r2SCAN+rVV10 on rescaled r2SCAN geometries run on ScAl in Pm-3m, #221, helium trapped by the scandium vacancy, helium with 8 Al and 6 Sc in its coordination shell (remark: not checked against measurements) finished: Eb of interstitial He to the vacancy (no ZPE, Eb > 0 for attraction) = 1.76 eV, Eb(He–vacancy) for interstitial He (positive = bound, incl. r²SCAN ZPE) = 1.78 eV
r2SCAN+rVV10 run on α-cristobalite SiO2(101) with 4.9 single silanols per nm², band of the symmetric C-H stretch of CH3 bonded to Si (3 modes per cell) at the reacting site before the step O-SiMe3* + ZrCl4 → O-ZrCl3* + SiMe3Cl (earlier: SiMe3(NMe2) binds at O-H and loses NMe2 as HNMe2), 1.6 nm² cell (remark: such values missed their lab check in r2SCAN+rVV10) finished: intensity-weighted mean harmonic frequency = 3008 1/cm, anharmonic wavenumber ν̃_anh (Morse approximation) = 2882 1/cm, harmonic wavenumber with deuterium substituted for hydrogen = 2162 1/cm
rev-vdW-DF2 with spin-orbit coupling run on WS2, 6 layers, stacked AbA BcB CaC BcB CaC AbA, bottom-up stacking notation, uppercase anions (remark: not checked against measurements) finished: layer-resolved CBM weight (layer 5, numbered bottom to top) = 10 %, layer-resolved CBM weight (layer 6, numbered bottom to top) = 2 %
HSE06-D3(BJ)//r2SCAN+rVV10 run on otherwise clean AlAs(001)-c(4×4)β, reaction H* → H(g) (desorption of a radical) at a surface As atom, a neighbouring As bears nothing, the dimer is the middle one of its block, 1.28 nm² cell (remark: not checked against measurements; includes a rearrangement of the surface; the surface rearranged as it relaxed) finished: desorption energy (E_des) = 1.71 eV
r2SCAN on HSE06 geometries run on MgO, V(O)–N(O) pair, charge +2, spin 1/2, about C2 symmetry, nucleus: O with 6 Mg at 2.09 to 2.12 Å, 3.03 Å from the atom with the most spin, mean of 2 alike finished: CQ(¹⁷O) = -0.23 MHz, atomic spin population (Voronoi partitioning) = 0.016 electrons
GGA-PBEsol run on Pt_5 cluster on W(110) with a 1/2 ML (2×1) O overlayer in threefold hollows, minimum-energy configuration found, non-reacted with the surface (remark: the same calculation in r2SCAN+rVV10 missed its lab check; a larger cell may hold a lower, longer shape; rests on an intact structure that is metastable against reacting with the surface; the program warned about an electronic state; the flat form may be barely stable, or a saddle; the flat form isn't level) finished: Eb = (E_slab + n E_atom − E_cluster/slab)/n = 5.58 eV
HSE run on wurtzite AlN in P63mc, Y on Al's site next to interstitial H, charge 0, spin 1/2, about Cs symmetry, nucleus: N with 4 Al at 1.88 to 1.91 Å, 2.27 Å from the atom with the most spin (remark: this charge is never the stable one) finished: a_iso(¹⁴N) = 10.6 MHz, axial part b of the ¹⁴N hyperfine interaction (A∥ = a_iso + 2b) = 3.87 MHz, e²Qq/h (¹⁴N) = -0.09 MHz, atomic spin population (Voronoi partitioning) = 0.070 electrons, spin-up minus spin-down s occupation in the atom's PAW sphere = 0.005 electrons, site-projected net spin of p character (PAW sphere) = 0.049 electrons
r2SCAN molecular dynamics run on Si(100)-(2×1):H surface (one H per dimer atom) after substitution of Br for H at 0.8 sites/nm², recoil ejection of SiBr from the surface, kick along the outward normal to the group SiBr as a whole, which has 3 Si-Si bonds to the surface and whose Si lies 2.08 Å below the highest atom, 1.18 nm² cell at 0 K, one trajectory after a recoil of 19.06 eV, the departing fragment being the kicked atoms with any ligands that hung on them, less any that have broken away finished: E_kin,n of the outgoing fragment at 9.02 fs = 18.09 eV, E_kin,n of the outgoing fragment at 18.4 fs = 15.97 eV, E_kin,n of the outgoing fragment at 28.01 fs = 13.76 eV, E_kin,n of the outgoing fragment at 37.96 fs = 12.43 eV, E_kin,n of the outgoing fragment at 50 fs = 11.25 eV, E_kin,n of the outgoing fragment at 60.77 fs = 10.41 eV
r2SCAN with semicore states run on amorphous In-Ga-Zn oxide (In:Ga:Zn = 10:1:1), O atom (bonded to 4 In at 2.09 to 2.35 Å), defect-free, quenched sample 5 (remark: such values missed their lab check; a learned potential made the glass) finished: oxygen-17 quadrupolar coupling C_Q = 2.86 MHz
rev-vdW-DF2//r2SCAN+rVV10 run on bare (111) surface of cubic bixbyite Y2O3, etch step SOCl2(g) → Cl (on 3 Y) + SOCl (on 1 O and 1 Y) (SOCl2 breaking its S-Cl bond), 1.94 nm² surface cell (remark: not checked against measurements) finished: E_ads of the reactant (negative if bound) = -1.17 eV, product energy minus the sum of the isolated reactant energies = -3.63 eV
rev-vdW-DF2//r2SCAN+rVV10 run on fluorinated m-HfO2(-111), F areal density 18.3 × 10¹⁴ cm⁻², reaction Hf* + F* + CF3COOH(g) → Hf(CF3COO)* + HF(g) at a top Hf atom (originally bonded to 6 F; already out on the surface, 6.3 Å from its lattice site), restructured surface, 1.31 nm² supercell (remark: not checked against measurements; the surface has many rebuilt forms, and lower ones may exist; the surface is metastable, as it has a lower form) finished: reaction energy of the ligand uptake step = -0.13 eV
ωB97M-V//ωB97X-D3(BJ) run on gas-phase formation of V(OOH)Cl3 and HCl from VCl4 and H2O2 by protonolysis (remark: this method missed its lab check on transition metals' reaction enthalpies) finished: enthalpy of reaction at 298 K = -22.0 kJ mol⁻¹, molar Gibbs energy change on reaction at 100 °C and a pressure of 1 bar = -19.3 kJ mol⁻¹, molar Gibbs energy change on reaction at 200 °C and a pressure of 1 bar = -18.9 kJ mol⁻¹, molar Gibbs energy change on reaction at 300 °C and a pressure of 1 bar = -18.8 kJ mol⁻¹, molar Gibbs energy change on reaction at 400 °C and a pressure of 1 bar = -18.8 kJ mol⁻¹
optB88-vdW//rev-vdW-DF2 run on surface step Al(C2H5)Cl* → AlCl* + C2H5* on aluminum/copper-terminated θ-CuAl2(101) (remark: this method puts whole depositions too far uphill) finished: reaction energy at infinite separation of the adsorbed species = 0.15 eV
binary-encounter-Bethe (BEB) theory on G0W0 levels//ωB97X-D3(BJ) run on gaseous NiS, name: nickel monosulfide (remark: not checked against measurements) finished: peak electron-impact total ionization cross section (TICS) = 8.00 Å², electron energy E_max at peak ionization cross section = 84 eV
harmonic transition-state theory on rev-vdW-DF2 run on the reaction CO* → C* + O* on Si-terminated TaSi2(10-12) precovered with 15.7 Si per nm², 1.53 nm² cell (remark: this method missed its lab check on clean surfaces' barriers; an adsorbed state may be short-lived; the layer has a lower arrangement that the search missed; the saddle has no imaginary mode on a rigid slab; the surface itself rearranges; the layer is metastable) finished: log10 of the rate constant of the forward reaction in s⁻¹ at 200 °C = 5.4, log10 of the rate constant of the forward reaction in s⁻¹ at 300 °C = 6.6, log10 of the rate constant of the forward reaction in s⁻¹ at 400 °C = 7.4
r2SCAN+rVV10//rev-vdW-DF2 run on Mo–(CH3)3CN bond scission step Mo((CH3)3CN)2(N(CH3)2)2* → Mo((CH3)3CN)(N(CH3)2)2* + (CH3)3CN* on an Mo(110) surface carrying 11.4 Si atoms nm⁻², surface cell area 1.75 nm² (remark: the same calculation in rev-vdW-DF2 missed its lab check on clean surfaces' barriers; the surface itself rearranges) finished: activation energy (Ea) relative to the adsorbed reactant state = 0.92 eV, transition-state level on the energy profile, with the gas-phase reactant as zero = -2.34 eV, difference in gas-referenced transition-state energy between the covered and clean surfaces (covered − clean) = 2.47 eV
r2SCAN+rVV10//rev-vdW-DF2 run on Hf(NH2)(HF)F2 adsorbed on Hf/N-terminated HfN(100) (remark: the same calculation in rev-vdW-DF2 missed its lab check; some starts fell apart, so it may be short-lived) finished: ΔE_form (ref. Hf(s), HF(g), NH3(g), H2(g)) = -6.97 eV
LAK on r2SCAN geometries run on SiC (polytype 4H, P63mc) with 7.6×10²⁰ cm⁻³ of Mg impurities at 1.56% occupancy of the C sublattice, neutral dopants in a periodic supercell, hexagonal site with 4 Si neighbours, lattice fixed at the undoped host's r2SCAN values, site symmetry m, without spin-orbit coupling (remark: not checked against measurements; another form is close in energy, and other methods may prefer it) finished: shift on doping of the fourth-lowest level into which the conduction band edge splits (minority spin) = 0.209 eV, spectral weight of the fourth-lowest level into which the conduction band edge splits (minority spin) = 9 %
harmonic transition-state theory on optB88-vdW//rev-vdW-DF2 run on loss of one H atom from adsorbed CH3CH2CH to the Si/Ti-terminated Ti5Si3(0001) surface, leaving CH3CH2C* and H* (remark: the same calculation in rev-vdW-DF2 missed its lab check on barriers; the program warned about an electronic state) finished: log10 of the rate constant of the forward reaction in s⁻¹ at 200 °C = 8.6, log10 of the rate constant of the forward reaction in s⁻¹ at 300 °C = 9.4, log10 of the rate constant of the forward reaction in s⁻¹ at 400 °C = 9.9, log10 of the reverse rate constant in s⁻¹ at 300 °C, per site at unit coverages = -0.7
r²SCAN run on Zr at the (11-23)[1-100] symmetric tilt grain boundary in hcp Ru, substituting for Ru 2.0 Å from the boundary plane, one solute atom per 0.83 nm² (remark: this method missed its lab check) finished: ΔE_seg (bulk Ru substitutional reference, negative = exothermic segregation) = -0.39 eV
r²SCAN run on amorphous Ga-Zn-O with Ga:Zn = 1:2, Zn atom (bonded to 4 O; 2.59 Å from the defect) at interstitial H (charge +1; as a hydroxyl; nearest metals Ga at 2.5 Å, Zn at 2.6 Å, Zn at 2.7 Å, Ga at 2.8 Å and Zn at 3.0 Å) (remark: not checked against measurements; a learned potential made the glass; includes a lasting rearrangement of the glass; without the cell's charged background, about 0.2 eV higher per unit of positive charge; with the core hole its sign may differ) finished: initial-state Zn 1s binding energy relative to the average for zinc in the defect-free film = 0.33 eV, Zn 1s binding energy shift in the initial-state approximation, relative to the same atom without the defect = 0.06 eV
optB88-vdW//rev-vdW-DF2 run on the reaction AlH2(CH3)* → AlH(CH3)* + H* on Al-terminated Ni2Al3(10-11) (remark: the same calculation in rev-vdW-DF2 missed its lab check) finished: activation energy (Ea) relative to the adsorbed reactant state = 0.29 eV, transition-state level on the energy profile, with the gas-phase reactant as zero = -1.99 eV
DD-PBE0 on HSE06 geometries run on monoclinic HfO2, Sc(Hf)–F(O) pair, defect charge +1, S = 1/2, O position (3 × Hf, d_avg = 2.08 Å), ~C1 point symmetry finished: net unpaired spin on all fluorine atoms combined = 0.01 electrons, net unpaired spin on all hafnium atoms combined = -0.03 electrons, net unpaired spin on all oxygen atoms combined = 1.03 electrons, net unpaired spin on all scandium atoms combined = -0.01 electrons
HSE06 on r2SCAN geometries run on BP:S (F-43m, [S] = 1.3×10²¹ cm⁻³, 3.12% of the P sublattice), periodically doped with neutral impurities, r2SCAN cell parameters from before doping, excluding SOC (remark: this method missed its lab check) finished: rigid-band conductivity effective mass of the pure host at the same free-electron density = 0.410 m_e, unscreened plasma energy of the undoped host in the rigid-band approximation at the same electron concentration = 2.12 eV